Simulation summary

TiWRuAl₂ (space group I4mm) by MACE-MPA-0 (machine-learned potential) -> E_f -0.42 eV/atom
Ta₆Mo (space group C2/m), uniaxial strain ε = +2% along [010] by DFT (PBE) -> density of states within about 0.2 eV of the Fermi energy 1.094 states/eV per atom